Pd3PtNi6 (Pm) (Pm-ordered, unlike-pair fraction 54%) was studied in PBEsol+DMFT, where its maximum long-time d-shell magnetic moment in the paramagnetic phase equals 0.550 Bohr magnetons, its max. d-shell μ_inst equals 1.060 Bohr magnetons and its effective mass enhancement equals 2.661. BaAl4 (I4/mmm) (+1.5% biaxial strain in the (001) plane) was studied in PBEsol (remark: without LO-TO splitting), where its top zone-centre optical mode equals 337 cm⁻¹. Within r2SCAN, Fe2Co3PtNi2 (Pmm2) is found to have a calculated Eg of 0.00 eV. C10H8Br2Fe (P21) (at 1 GPa) was studied in HSE06+D3(BJ), where its calculated minimum vertical band gap equals 4.897 eV. Within TM, BaSr2Ag4 (Immm) (remark: doubtful: it includes the strain energy of another functional's geometry) is found to have a ΔHf of -0.15 eV per atom. Na2HCl (P4/mmm) was studied in r2SCAN, where its atomic volume equals 19.4 Å³/atom. Within PBEsol, Ba2HfO4 (I4/mmm) (under biaxial strain of +1% in the (110) plane, other dimensions fixed) is found to have a strain-induced change in total energy of 2.458 meV atom⁻¹ and a mean in-plane stress σ∥ (positive = tensile) of 2.672 GPa. C9H5N (P-1) ((001) biaxial strain, ε = -0.75%) was studied in r2SCAN+rVV10 (remark: doubtful), where its CBM effective mass equals 1.30 mₑ. WCu2Al8 (C2/m) was studied in r2SCAN, where its density of electronic states g(E) within roughly 0.4 eV on either side of the Fermi level equals 0.301 states/eV per atom. FeCo4Zn2Sn (P4/mmm) was studied in LDA (remark: without LO-TO splitting), where its top zone-centre optical mode equals 302 cm⁻¹. PtSc2SnO6 (R3) was studied in MACE-MPA-0 (machine-learned potential), where its ΔHf equals -2.23 eV per atom. Within PBEsol, Sc6AlSn (P4/mmm) (+3% shear strain between [001] and [100]) is found to have a density of electronic states g(E) within roughly 0.2 eV on either side of the Fermi level of 1.637 states/eV per atom, a strain-induced change in total energy of 3.134 meV atom⁻¹ and a τ_shear of 1.544 GPa. Within r2SCAN, MgTa4InC2 (P-6m2) is found to have a ΔHf of -0.43 eV per atom. Within r2SCAN, Fe4SnC2Se (P-6m2) (constrained to the V4SnC2Se lattice) is found to have a magnetic moment of 1.02 μB per atom. Sr2CoGe (R3m) was studied in r2SCAN (remark: doubtful: differences from other cells or methods may come from unequal k-meshes, smearings or other settings), where its compression modulus equals 28 GPa. Ti2MoPt (P4/mmm) was studied in EAM (force field) (remark: without LO-TO splitting), where its top zone-centre optical mode equals 235 cm⁻¹. Nb5Ir7 (Pmm2) (at 12 GPa) was studied in r2SCAN, where its a-axis length equals 2.789 Å, its cell parameter along the b axis equals 13.54 Å, its c equals 4.771 Å, its theoretical density equals 16.69 g/cc, its average nearest-neighbor distance ⟨dNN⟩ equals 2.720 Å and its shortest center-to-vertex distance in the Ir coordination polyhedron equals 2.696 Å. Within MACE-MPA-0 (machine-learned potential), Au2CdGeS4 (Amm2) (remark: doubtful: it relaxed to a cell whose proportions differ from the given one's by over 8%) is found to have a lowest q = 0 optical phonon frequency ν_opt (minus sign if imaginary) of -38.28 cm⁻¹. Within HSE06, C12H20CoN2O12 (C2/m) (at 0.5 GPa) is found to have a calculated Eg of 3.16 eV. TiMoCo (P3m1) was studied in r2SCAN, where its magnetic moment equals 0.50 μB per atom. Within MACE-MPA-0 (machine-learned potential), Pd6Mn5Fe (C2/m) (remark: not the ground state) is found to have a lowest q = 0 optical phonon frequency ν_opt (minus sign if imaginary) of 66.66 cm⁻¹. Experiment gives unstrained GaP (zincblende, F-43m) a hole mass of 0.62 m_e. Within LDA, 2H-gallium monophosphide ([1-100], [0001] shear strain component = +1.5%) is found to have a hole effective mass (harmonic mean over directions) of 0.248 mₑ, a strain-induced change in total energy of 0.598 meV atom⁻¹ and a τ_shear of 0.636 GPa. Fr3KBr4 (Cmmm) (+3% uniaxial strain along [010], other dimensions held) was studied in v2-sregTM (remark: doubtful), where its hole effective mass (harmonic mean over directions) equals 1.554 mₑ. Within HSE06, HfZr4Hg (P4/mmm) is found to have a density of electronic states g(E) within roughly 0.2 eV on either side of the Fermi level of 0.805 states/eV per atom.